Calculated properties

r²SCAN + SOC gives conduction-band electrons in TmCuSn (P6_3/mmc) (remark: The undoped crystal's own electrons and holes change the coefficient by 10 μV/K or more up to 10²¹ per cm³ at 300 K, up to 10²¹ at 600 K and up to 10²¹ at 900 K, and the second set's often at heavier doping and lower temperature too. Those values hang on the overlap, and on giving electrons and holes the same relaxation time. r2SCAN can close a real gap. In the DFT code and without spin-orbit coupling, HSE06 gives these bands no gap) a Seebeck coefficient at 900 K (doping 1e+18 per cm³) of -5 μV/K, a Seebeck coefficient at 900 K (doping 1e+19 per cm³) of -5 μV/K, a Seebeck coefficient at 900 K (doping 1e+20 per cm³) of -6 μV/K and a Seebeck coefficient at 900 K (doping 1e+21 per cm³) of -8 μV/K.

r²SCAN + SOC predicts that conduction-band electrons in YSc2In3Se6 (C2/m) (remark: The undoped crystal's own electrons and holes change the coefficient by 10 μV/K or more up to 10¹⁹ per cm³ at 600 K and up to 10²⁰ at 900 K, and the second set's often at heavier doping and lower temperature too. Those values, of which some even have their sign reversed, hang on the gap, and on giving electrons and holes the same relaxation time. r2SCAN usually makes a gap too narrow) has a Seebeck coefficient at 900 K (doping 1e+18 per cm³) of 158 μV/K, a Seebeck coefficient at 900 K (doping 1e+19 per cm³) of -8 μV/K, a Seebeck coefficient at 900 K (doping 1e+20 per cm³) of -352 μV/K and a Seebeck coefficient at 900 K (doping 1e+21 per cm³) of -183 μV/K.

r²SCAN + SOC predicts that free holes in BiIn2Te4 (P4/nnc) (remark: The undoped crystal's own electrons and holes change the coefficient by 10 μV/K or more up to 10¹⁸ per cm³ at 900 K, and the second set's often at heavier doping and lower temperature too. Those values hang on the gap, and on giving electrons and holes the same relaxation time. r2SCAN usually makes a gap too narrow. HSE06 gives these bands a gap of 1.17 eV) has a Seebeck coefficient at 900 K (doping 1e+18 per cm³) of 507 μV/K, a Seebeck coefficient at 900 K (doping 1e+19 per cm³) of 439 μV/K, a Seebeck coefficient at 900 K (doping 1e+20 per cm³) of 248 μV/K and a Seebeck coefficient at 900 K (doping 1e+21 per cm³) of 81 μV/K.

HSE06 + SOC predicts that conduction-band electrons in Cu2ZrTeSe2 (C2/m) has a Seebeck coefficient at 900 K (doping 1e+18 per cm³) of 60 μV/K, a Seebeck coefficient at 900 K (doping 1e+19 per cm³) of -336 μV/K, a Seebeck coefficient at 900 K (doping 1e+20 per cm³) of -230 μV/K and a Seebeck coefficient at 900 K (doping 1e+21 per cm³) of -64 μV/K.

r²SCAN + SOC gives free holes in ordered W0.5Mo0.5Se2 (P-3m1) (remark: The undoped crystal's own electrons and holes change the coefficient by 10 μV/K or more up to 10¹⁸ per cm³ at 900 K, and the second set's often at heavier doping and lower temperature too. Those values hang on the gap, and on giving electrons and holes the same relaxation time. r2SCAN usually makes a gap too narrow. HSE06 gives these bands a gap of 1.31 eV) a Seebeck coefficient at 900 K (doping 1e+18 per cm³) of 408 μV/K, a Seebeck coefficient at 900 K (doping 1e+19 per cm³) of 450 μV/K, a Seebeck coefficient at 900 K (doping 1e+20 per cm³) of 260 μV/K and a Seebeck coefficient at 900 K (doping 1e+21 per cm³) of 100 μV/K.

r²SCAN + SOC gives conduction-band electrons in Ga2AlTe3 (C2/m) a Seebeck coefficient at 900 K (doping 1e+18 per cm³) of -699 μV/K, a Seebeck coefficient at 900 K (doping 1e+19 per cm³) of -501 μV/K, a Seebeck coefficient at 900 K (doping 1e+20 per cm³) of -307 μV/K and a Seebeck coefficient at 900 K (doping 1e+21 per cm³) of -140 μV/K.

HSE06 + SOC gives free holes in Na3AgS2 (Ibam) a Seebeck coefficient at 900 K (doping 1e+18 per cm³) of 787 μV/K, a Seebeck coefficient at 900 K (doping 1e+19 per cm³) of 589 μV/K, a Seebeck coefficient at 900 K (doping 1e+20 per cm³) of 391 μV/K and a Seebeck coefficient at 900 K (doping 1e+21 per cm³) of 201 μV/K.

r²SCAN + SOC gives conduction-band electrons in CuC2NH2Br (P-1) (remark: The undoped crystal's own electrons and holes change the coefficient by 10 μV/K or more up to 10¹⁹ per cm³ at 900 K, and the second set's often at heavier doping and lower temperature too. Those values hang on the gap, and on giving electrons and holes the same relaxation time. r2SCAN usually makes a gap too narrow. HSE06 gives these bands a gap of 2.04 eV) a Seebeck coefficient at 900 K (doping 1e+18 per cm³) of -198 μV/K, a Seebeck coefficient at 900 K (doping 1e+19 per cm³) of -501 μV/K, a Seebeck coefficient at 900 K (doping 1e+20 per cm³) of -363 μV/K and a Seebeck coefficient at 900 K (doping 1e+21 per cm³) of -161 μV/K.

HSE06 + SOC predicts that conduction-band electrons in CaCuSb (P6_3/mmc) has a Seebeck coefficient at 900 K (doping 1e+18 per cm³) of -6 μV/K, a Seebeck coefficient at 900 K (doping 1e+19 per cm³) of -37 μV/K, a Seebeck coefficient at 900 K (doping 1e+20 per cm³) of -235 μV/K and a Seebeck coefficient at 900 K (doping 1e+21 per cm³) of -179 μV/K.

r²SCAN + SOC predicts that free holes in titanium dioxide(B) (C2/m) (remark: The holes are so heavy that they may hop rather than move in bands, which the calculation assumes) has a Seebeck coefficient at 900 K (doping 1e+18 per cm³) of 885 μV/K, a Seebeck coefficient at 900 K (doping 1e+19 per cm³) of 687 μV/K, a Seebeck coefficient at 900 K (doping 1e+20 per cm³) of 488 μV/K and a Seebeck coefficient at 900 K (doping 1e+21 per cm³) of 291 μV/K.

r²SCAN + SOC gives free holes in Lu3BiO3 (C2/m) (remark: The undoped crystal's own electrons and holes change the coefficient by 10 μV/K or more up to 10¹⁸ per cm³ at 300 K, up to 10¹⁹ at 600 K and up to 10²⁰ at 900 K, and the second set's often at heavier doping and lower temperature too. Those values hang on the gap, and on giving electrons and holes the same relaxation time. r2SCAN usually makes a gap too narrow. HSE06 gives these bands a gap of 0.48 eV) a Seebeck coefficient at 900 K (doping 1e+18 per cm³) of 216 μV/K, a Seebeck coefficient at 900 K (doping 1e+19 per cm³) of 217 μV/K, a Seebeck coefficient at 900 K (doping 1e+20 per cm³) of 204 μV/K and a Seebeck coefficient at 900 K (doping 1e+21 per cm³) of 71 μV/K.

HSE06 + SOC predicts that conduction-band electrons in cubic sodium chlorate (remark: The electrons are so heavy that they may hop rather than move in bands, which the calculation assumes) has a Seebeck coefficient at 900 K (doping 1e+18 per cm³) of -876 μV/K, a Seebeck coefficient at 900 K (doping 1e+19 per cm³) of -678 μV/K, a Seebeck coefficient at 900 K (doping 1e+20 per cm³) of -480 μV/K and a Seebeck coefficient at 900 K (doping 1e+21 per cm³) of -280 μV/K.

r²SCAN + SOC gives electrons in Ba2Mg2P3 (C2/m) (remark: The undoped crystal's own electrons and holes change the coefficient by 10 μV/K or more up to 10¹⁸ per cm³ at 600 K and up to 10¹⁹ at 900 K, and the second set's often at heavier doping and lower temperature too. Those values hang on the gap, and on giving electrons and holes the same relaxation time. r2SCAN usually makes a gap too narrow. HSE06 gives these bands a gap of 0.94 eV) a Seebeck coefficient at 900 K (doping 1e+18 per cm³) of -169 μV/K, a Seebeck coefficient at 900 K (doping 1e+19 per cm³) of -335 μV/K, a Seebeck coefficient at 900 K (doping 1e+20 per cm³) of -237 μV/K and a Seebeck coefficient at 900 K (doping 1e+21 per cm³) of -68 μV/K.

HSE06 + SOC predicts that electrons in Ba2LuSbO6 (Fm-3m) has a Seebeck coefficient at 900 K (doping 1e+18 per cm³) of -506 μV/K, a Seebeck coefficient at 900 K (doping 1e+19 per cm³) of -310 μV/K and a Seebeck coefficient at 900 K (doping 1e+20 per cm³) of -135 μV/K.

r²SCAN + SOC gives free holes in LaYCu2O2Se2 (P4mm) a Seebeck coefficient at 900 K (doping 1e+18 per cm³) of 721 μV/K, a Seebeck coefficient at 900 K (doping 1e+19 per cm³) of 523 μV/K, a Seebeck coefficient at 900 K (doping 1e+20 per cm³) of 328 μV/K and a Seebeck coefficient at 900 K (doping 1e+21 per cm³) of 150 μV/K.

HSE06 + SOC gives holes in KLiPO3F·H2O (P21/c) (remark: The holes are so heavy that they may hop rather than move in bands, which the calculation assumes) a Seebeck coefficient at 900 K (doping 1e+18 per cm³) of 819 μV/K, a Seebeck coefficient at 900 K (doping 1e+19 per cm³) of 621 μV/K, a Seebeck coefficient at 900 K (doping 1e+20 per cm³) of 422 μV/K and a Seebeck coefficient at 900 K (doping 1e+21 per cm³) of 221 μV/K.

HSE06 + SOC predicts that free holes in ordered K0.5Na0.5MgSi2O5F (C2/m) (remark: The holes are so heavy that they may hop rather than move in bands, which the calculation assumes) has a Seebeck coefficient at 900 K (doping 1e+18 per cm³) of 851 μV/K, a Seebeck coefficient at 900 K (doping 1e+19 per cm³) of 652 μV/K, a Seebeck coefficient at 900 K (doping 1e+20 per cm³) of 454 μV/K and a Seebeck coefficient at 900 K (doping 1e+21 per cm³) of 260 μV/K.

HSE06 + SOC predicts that conduction-band electrons in TlSe-type In0.5Ga0.5Se has a Seebeck coefficient at 900 K (doping 1e+18 per cm³) of 0 μV/K, a Seebeck coefficient at 900 K (doping 1e+19 per cm³) of -35 μV/K and a Seebeck coefficient at 900 K (doping 1e+20 per cm³) of -129 μV/K.

HSE06 + SOC predicts that holes in SrBAsO5 (P3121) has a Seebeck coefficient at 900 K (doping 1e+18 per cm³) of 744 μV/K, a Seebeck coefficient at 900 K (doping 1e+19 per cm³) of 545 μV/K, a Seebeck coefficient at 900 K (doping 1e+20 per cm³) of 346 μV/K and a Seebeck coefficient at 900 K (doping 1e+21 per cm³) of 137 μV/K.

r²SCAN + SOC predicts that conduction-band electrons in CaB2S4 (Cccm) has a Seebeck coefficient at 900 K (doping 1e+18 per cm³) of -569 μV/K, a Seebeck coefficient at 900 K (doping 1e+19 per cm³) of -372 μV/K and a Seebeck coefficient at 900 K (doping 1e+20 per cm³) of -185 μV/K.

r²SCAN + SOC gives conduction-band electrons in CaC2-type barium peroxide a Seebeck coefficient at 900 K (doping 1e+18 per cm³) of -584 μV/K, a Seebeck coefficient at 900 K (doping 1e+19 per cm³) of -386 μV/K and a Seebeck coefficient at 900 K (doping 1e+20 per cm³) of -197 μV/K.

HSE06 + SOC gives free holes in Mg2TiRh5B2 (P4/mbm) a Seebeck coefficient at 900 K (doping 1e+18 per cm³) of 7 μV/K, a Seebeck coefficient at 900 K (doping 1e+19 per cm³) of 7 μV/K, a Seebeck coefficient at 900 K (doping 1e+20 per cm³) of 6 μV/K and a Seebeck coefficient at 900 K (doping 1e+21 per cm³) of 4 μV/K.

r²SCAN + SOC gives free holes in Ba3Sc2WO9 (P-3m1) a Seebeck coefficient at 900 K (doping 1e+18 per cm³) of 848 μV/K, a Seebeck coefficient at 900 K (doping 1e+19 per cm³) of 650 μV/K, a Seebeck coefficient at 900 K (doping 1e+20 per cm³) of 452 μV/K and a Seebeck coefficient at 900 K (doping 1e+21 per cm³) of 255 μV/K.

HSE06 + SOC predicts that conduction-band electrons in silver thioantimonite (P2_1/c) has a Seebeck coefficient at 900 K (doping 1e+18 per cm³) of -721 μV/K, a Seebeck coefficient at 900 K (doping 1e+19 per cm³) of -523 μV/K, a Seebeck coefficient at 900 K (doping 1e+20 per cm³) of -326 μV/K and a Seebeck coefficient at 900 K (doping 1e+21 per cm³) of -138 μV/K.